Crystal  Symmetry  Functional  Remark  Result
N1 O2 Sr1 W1  #1  r²SCAN  -  elastic constant C44 112 GPa; elastic constant C55 134 GPa; elastic constant C66 104 GPa; elastic constant C14 12.3 GPa; elastic constant C15 1.1 GPa; elastic constant C16 -0.3 GPa
Ca1 Pd1 Si3 Sr1  #69  r²SCAN  -  Ca quadrupolar coupling constant CQ (absolute value) 1.02 MHz; highest Ca NQR frequency 0.214 MHz; palladium electric field gradient (Vzz) 13.9 ×10²¹ V/m²; Pd-site field-gradient asymmetry parameter 0.10; Pd quadrupolar coupling constant CQ (absolute value) 222 MHz; highest Pd NQR frequency 66.3 MHz
C13H13BrN2O2  #4  r²SCAN+rVV10 shifted to the HSE06 gap  -  static refractive index n(0) 1.71; ε_inf 2.93; RI at 589 nm 1.74; zero-frequency electronic birefringence Δn(0) 0.199; birefringence at a wavelength of 589 nm 0.219; Vd 35
Sc4C2P  Cmcm  r²SCAN  -  density of states at the Fermi level 0.16 per eV per atom
As4 Ru6 Sc1  #187  r²SCAN  -  volume per atom 15 Å³ per atom
Pd14CuTe  Amm2  r²SCAN  -  net spin moment 0.2 μB per atom
C20H20Cl2CoN4O10  P-1  r²SCAN+rVV10  -  elastic constant C45 8.2 GPa; elastic constant C46 3.4 GPa; elastic constant C56 3.1 GPa
C2H2KN9  #14  r²SCAN+rVV10  -  electron band mass 33.00 m₀
Ho1 Na1 O7 P2  #14  r²SCAN  -  formation energy -2.9 eV/atom
Ba4AsS2Br  P2/m  r²SCAN+rVV10  -  mean Bader basin volume V_Bader of Ba 28.8 Å³; mean Bader basin volume V_Bader of As 47.0 Å³; mean Bader basin volume V_Bader of S 38.6 Å³; mean Bader basin volume V_Bader of Br 39.9 Å³
Bi2ScAlO6  P21/c  r²SCAN + SOC  -  VB spin splitting 0.00 meV; linear spin-splitting coefficient for holes 0.00 eV Å; energy separation of the spin-split conduction bands 0.00 meV; spin-splitting parameter α of the conduction band 0.00 eV Å
Cu1 Pa1 S4 Tl1  #11  r²SCAN  -  ωp 2.50 eV; vF,rms 7.02 ×10⁵ m/s; λ × ρ0 55.1 ×10⁻¹⁶ Ω m²; ωp,min 0.07 eV; maximum plasma frequency 4.33 eV; electrical resistivity times electron mean free path (ρ·λ) for transport along the best axis 18.4 ×10⁻¹⁶ Ω m²
C2H10MgN8O4  #14  r²SCAN+rVV10  -  hole eff. mass (c direction) 2.4 m₀; hole effective mass perpendicular to the bc plane 39 m₀
B3 Ca4 Nd1 O10  #8  HSE  4f levels left out  computed band-gap energy 6.1 eV
CeHBr2  R3m  r²SCAN+rVV10  -  shortest Ce–H distance 2.33 Å; shortest Ce–Br distance 3.03 Å
BaAg2O4  I41/a  HSE  -  computed min. direct gap 2.51 eV; computed Eg (with SOC) 2.46 eV
Cu1 Mn2 Pt5  #139  r²SCAN  -  total DOS at the Fermi energy calculated with SOC 0.48 per eV per atom; cohesive energy with SOC 4.99 eV/atom
I1 Na2 O6 Y1  #14  r²SCAN shifted to the HSE06 gap  -  E_onset (direct absorption, α = 1/μm) 5.02 eV; computed optical absorption onset relative to Eg 0.35 eV; E_onset (direct absorption, α = 10/μm) 5.87 eV; direct optical absorption coefficient α at λ = 589 nm 0.00 per μm; ideal PCE at 0.5 μm absorber thickness (direct transitions only) 0.0 %
Ce1 Fe1 Ge3  #107  r²SCAN  -  slope of ln(magnetic moment) vs. ln(volume) 5.02; bulk modulus 68.9 GPa
Li4 O6 Pb1 Pt1  #5  r²SCAN  -  electron DOS mass mde 0.78 m₀; 300 K effective density of conduction-band states NC 1.7e+19 per cm³; ΔE to next CB 1.19 eV; effective mass of a hole (m*h) 3.0 m₀; mh* (DOS) 6.8 m₀; Nv at 300 K 4.4e+20 per cm³
Ag2 Ca5 Si2  #64  r²SCAN  -  ε2^inter(0.5 eV) 53; ε2^inter(0.75 eV) 34; ε2^inter(1 eV) 22; ε2^inter(1.25 eV) 11; ε2^inter(1.5 eV) 9.3; ε2^inter(2 eV) 12
Bi3 In4 Mg1  #2  r²SCAN+rVV10  -  shortest In–In distance 2.97 Å; shortest Mg–In distance 2.97 Å; shortest Mg–Bi distance 3.05 Å; shortest In–Bi distance 3.10 Å
Mg1 Ni1 O4 Pt1  #74  r²SCAN+U  -  net spin moment 0.0 μB per atom
C14H14Cl2N4Zn  #4  r²SCAN+rVV10  -  Pugh ratio (K/G) 1.96; longitudinal sound velocity 3.73 km/s; vt 2.05 km/s; mean sound speed 2.29 km/s; Debye temperature θD 313 K; minimum lattice thermal conductivity 0.92 W/(m K)